Computed values

rVV10 run on rhombohedral C3I3N3 (space group No. 167) finished: compression modulus = 18 GPa